DFT results

low-density amorphous InGaZnO4 (5.24 g/cm³), Ga atom (with a share of the trapped electrons; neighbours O at 1.93, 2.02 and 2.05 Å; nearest metal Zn at 2.47 Å; 1.67 Å from the defect) at an O vacancy holding one H (charge -1; as H on metal; the missing O was bonded to 2 Ga and 1 Zn; nearest metals Zn at 1.5 Å, Ga at 1.7 Å, Ga at 2.1 Å, In at 3.3 Å and In at 3.8 Å)
functional: HSE06 on r²SCAN geometries
remark: such values missed their lab check; a learned potential made the glass; metals trap two of the electrons, and in HSE06 such forms are almost never as stable as charge +1
C_Q(⁷¹Ga): -34.9 MHz
asymmetry parameter η of the electric field gradient tensor: 0.24